Simulation summary

Crystal  Space group  Case  Method  Remark  Surface energy [J/m2]
Cu2NiCo  P3m1, #156  (11-20) surface, thickness t = 7.4 Å  hybrid DFT (HSE06)  doubtful: it includes the strain energy of another functional's geometry  1.50
PtHf2Ge2  C2/m, #12  (010) surface, thickness t = 6.1 Å  SevenNet-0 (machine-learned potential)  -  1.49